Simulation summary

| formula | symmetry | case | theory | remark | result |
|---|---|---|---|---|---|
| α-cristobalite SiO2(101) with 4.9 single silanols per nm² | - | band of the O-H stretch of hydrogen-bonded OH bonded to Si (the higher in wavenumber of 2 such; one mode per cell) at the reacting site before the step Zr-O-H* + HfCl4 → Zr-O-HfCl3* + HCl (earlier: ZrCl4 binds at O-H and loses Cl as HCl, then H2O replaces the grafted group's Cl with OH, releasing HCl (three times)), 1.6 nm² cell | r2SCAN+rVV10 | not checked against measurements | infrared intensity per cell for polarization perpendicular to the surface 350 km/mol |
| sinoite (Si₂N₂O) | - | B_Si–P_Si, lowest-energy configuration for each charge state | HSE06 | the pair may not be bound; it may have changed its form; not checked against measurements | CTL (0/-2) referenced to the valence band edge, -2% in-plane biaxial strain on (001) 5.422 eV |
| MoO₂Br₂* + Al* → MoO₂Br* + AlBr* on Mo(321) (5.4 Al/nm² precoverage) | - | 1.11 nm² of surface per periodic cell | rev-vdW-DF2 | this method missed its lab check on clean surfaces' barriers | transition-state destabilization relative to the clean surface, both energies referenced to the gas (positive = less stable) 1.30 eV |
| CNH(ads) → CN(ads) + H(ads) on Al-terminated D023-ZrAl₃(110) | - | - | rev-vdW-DF2 | not checked against measurements | ΔE of reaction with adsorbates at infinite separation -0.28 eV |
| amorphous indium gallium oxide with an atomic In:Ga ratio of 1:2 | - | In atom (bonded to 6 O; 3.80 Å from the defect) at an O vacancy holding one H (charge +1; as H on metal; the missing O was bonded to 3 Ga; nearest metals Ga at 1.6 Å, Ga at 2.8 Å, Ga at 2.9 Å, In at 3.1 Å and Ga at 3.5 Å) | HSE06 on r2SCAN geometries | such values missed their lab check, which had only other elements; a learned potential made the glass; the sign means little, as η is near 1 | ¹¹⁵In quadrupolar coupling constant C_Q -156 MHz |
| amorphous Zn₂SiO₄ with one added Ir atom | - | charge +2 e, most stable site in each amorphous cell, cell-averaged | r²SCAN | this method missed its lab check; a learned potential made the glass | nearest-neighbor distance of Ir 1.94 Å |
| hydroxylated monoclinic HfO2(001), with 7.6 bridging OH per nm², then modified (OH replaced by F: 5.7 per nm²) | - | recoil ejection of HfF from the surface, outward-normal kick to the whole HfF group incl. shared ligands, 4 Hf-O, 1 Hf-F and 1 F-Hf bonds to the surface, Hf 1.16 Å below the highest atom, 1.06 nm² cell, 0 K | r2SCAN molecular dynamics | not checked against measurements; may be off, as the trajectory didn't conserve energy well | estimated outward kinetic energy of the ejected HfF₂O after a recoil of 16.4 eV 0.36 eV |
| tetragonal (P42/nmc) HfO₂ co-doped with 3.12 at.% Al and 3.12 at.% V (cation basis) | - | cell and ions relaxed to zero stress, single Hf₃₀AlVO₆₄ SQS cell | HSE06 on r2SCAN+rVV10 geometries | the same calculation in r2SCAN+rVV10 missed its lab check; the tetragonal cell is distorted, and is tetragonal only on average | ΔE relative to the polar Pca2_1 phase 21.0 meV per formula unit |
| sapphire (Al₂O₃) | - | point defect Siᵢ, charge state +2 | HSE06 | - | separation between the silicon atom and each of its 3 nearest oxygen atoms 1.66 Å; radial force constant kr between Si and each of its 3 nearest O neighbours 21.5 eV/Å²; nearest-neighbor Si–Al distance 2.19 Å; Si–Al stretching force constant for the nearest Al atom 19.8 eV/Å² |
| 3C-SiC | F4̄3m | point defect Sc_Si, 3C polytype, charge 0, spin 1/2, about C3v symmetry, nucleus: Si with 4 C at 1.87 to 1.88 Å, 1.87 Å from the atom with the most spin, mean of 3 alike | DD-PBE0 on HSE06 geometries | - | Voronoi atomic spin population ρ 0.004 electrons |
| pre-reaction complex of the gas-phase protolysis NbClF₄ + HCl → NbCl₂F₃ + HF | - | in the singlet electronic state | PW6B95-D3(BJ)//ωB97X-D3(BJ) | not checked against measurements | H − H(separated reactants) at 298 K -21.8 kJ/mol |
| clean (0001) surface of ruthenium | - | band of the umbrella of CH3 bonded to three Ru (one mode per cell) at the reacting site after the step AlMe2(OiPr) → AlMe(OiPr)* + Me*, cell covering 1.0 square nanometres | rev-vdW-DF2 | not checked against measurements; the product may have lower forms | infrared intensity per cell for polarization perpendicular to the surface 10 km/mol |